DFT results

At the r²SCAN+U level, TiVO4 (space group Cmmm, No. 65) shows a calculated E_g of 0.82 eV.